## SiGe [No. 156], neutral V<sub>Si</sub> center (site 3 of 6), Si-rich environment, 36 atoms per supercell
MACE-MPA-0 (machine-learned potential) results
ΔE<sub>f</sub>: 2.14 eV

## Si<sub>3</sub>CGe<sub>2</sub> [No. 156], neutral Cu<sub>i</sub> center, 36-atom supercell, elemental reference states
PET-OMat-S (machine-learned potential) results
ΔE<sub>f</sub>: -0.31 eV

## Sc<sub>2</sub>InAlN<sub>4</sub> [No. 156], neutral V<sub>Al</sub> center, 32-atom supercell, elemental reference states
GGA-PBEsol results
ΔE<sub>f</sub>: 8.17 eV

## NbMoN<sub>2</sub> [No. 187], neutral V<sub>Mo</sub> center, 36-atom supercell, elemental reference states
PET-OMat-S (machine-learned potential) results
ΔE<sub>f</sub>: 0.13 eV

## Ge<sub>5</sub>SiN<sub>8</sub> [No. 6], neutral V<sub>N</sub> center (site 3 of 8), 28-atom supercell, elemental reference states
PBEsol+D3 results
remark: doubtful: it includes the strain energy of another functional's geometry
ΔE<sub>f</sub>: 2.72 eV

## Ge<sub>3</sub>Si<sub>3</sub>C<sub>2</sub> [No. 156], neutral Si<sub>Ge</sub> center (next to 1 Ge and 3 Si), 32-atom supercell, elemental reference states
PET-OMat-S (machine-learned potential) results
ΔE<sub>f</sub>: -0.24 eV

## SrI<sub>2</sub> (strontium iodide) [No. 225], neutral V<sub>Sr</sub> center, Sr-rich environment, 24 atoms per supercell
GGA-PBE results
ΔE<sub>f</sub>: 6.36 eV

## HfZr<sub>2</sub>Se<sub>6</sub> [No. 164], neutral V<sub>Hf</sub> center, 36-atom supercell, elemental reference states
SevenNet-0+D3(BJ) (machine-learned potential) results
ΔE<sub>f</sub>: 6.38 eV

## Cd<sub>2</sub>Sn<sub>2</sub>SSe<sub>3</sub> [No. 160], neutral V<sub>Cd</sub> center (next to 3 S and 3 Se), 32-atom supercell, elemental reference states
DFT-LDA results
ΔE<sub>f</sub>: 0.60 eV

## Hf<sub>4</sub>CN<sub>3</sub> [No. 65], neutral V<sub>Hf</sub> center (next to 2 C and 4 N), 32-atom supercell, elemental reference states
SevenNet-l3i5 (machine-learned potential) results
ΔE<sub>f</sub>: 3.35 eV

## In<sub>5</sub>GaN<sub>6</sub> [No. 156], neutral V<sub>In</sub> center (site 2 of 5), 36-atom supercell, elemental reference states
revPBE+D3(BJ) results
remark: doubtful: it includes the strain energy of another functional's geometry
ΔE<sub>f</sub>: 6.55 eV

## CuGaS<sub>2</sub> (copper gallium sulfide) [No. 166], neutral V<sub>Cu</sub> center, 28-atom supercell, elemental reference states
DFT-LDA results
remark: doubtful: it includes the strain energy of another functional's geometry
ΔE<sub>f</sub>: 0.10 eV

## LaAlO<sub>3</sub> (lanthanum aluminate) [No. 140], neutral V<sub>Al</sub> center, 40-atom supercell, elemental reference states
RPBE results
remark: doubtful: it includes the strain energy of another functional's geometry
ΔE<sub>f</sub>: 11.44 eV

## KFeSe2 [C2/c], neutral K vacancy, 32-atom cell, from the pure elements
MACE-MPA-0 (machine-learned potential) results
remark: doubtful: it relaxed to a cell whose proportions differ from the given one's by over 8%
ΔE<sub>f</sub>: 2.11 eV

## Hf5Ga3 [P63/mcm], neutral Ga vacancy, 32-atom cell, Ga-rich
GGA-PBEsol results
remark: doubtful: it includes the strain energy of another functional's geometry
ΔE<sub>f</sub>: 3.87 eV

## AgNO<sub>2</sub> (silver nitrite) [No. 44], neutral V<sub>N</sub> center, 32-atom supercell, elemental reference states
SevenNet-0+D3(BJ) (machine-learned potential) results
ΔE<sub>f</sub>: 1.23 eV

## In<sub>2</sub>CS [No. 160], neutral V<sub>In</sub> center (4-fold site), 28-atom supercell, elemental reference states
SevenNet-l3i5 (machine-learned potential) results
ΔE<sub>f</sub>: 2.89 eV

## Bi<sub>2</sub>OSe<sub>2</sub>, neutral V<sub>Se</sub> center (4-fold site) in a sheet, 20-atom supercell, elemental reference states
PW91 results
remark: doubtful: it includes the strain energy of another functional's geometry
ΔE<sub>f</sub>: 1.07 eV

## Si<sub>3</sub>Ge<sub>2</sub>Sn [No. 156], neutral Si<sub>Sn</sub> center, 24-atom supercell, elemental reference states
GGA-PBEsol results
ΔE<sub>f</sub>: -0.35 eV

## Cd2SSe [P3m1], neutral Se vacancy (site 2 of 2), 32-atom cell, from the pure elements
r2SCAN meta-GGA results
ΔE<sub>f</sub>: 3.09 eV

## ScIn<sub>2</sub>AlO<sub>6</sub> [No. 146], neutral V<sub>In</sub> center (site 2 of 2), 40-atom supercell, elemental reference states
r2SCAN meta-GGA results
remark: doubtful: it includes the strain energy of another functional's geometry
ΔE<sub>f</sub>: 8.79 eV

## GaAlSb<sub>2</sub> [No. 156], neutral He<sub>i</sub> center, 36-atom supercell, elemental reference states
GGA-PBEsol results
ΔE<sub>f</sub>: 0.38 eV

## MgZnSe<sub>2</sub> [No. 156], neutral Zn<sub>Mg</sub> center (site 2 of 3), 36-atom supercell, elemental reference states
MACE-MPA-0+D3(BJ) (machine-learned potential) results
ΔE<sub>f</sub>: 1.14 eV

## WSiC<sub>2</sub> [No. 156], neutral Si<sub>C</sub> center (next to 4 Si), 32-atom supercell, elemental reference states
GGA-PBEsol results
ΔE<sub>f</sub>: 3.19 eV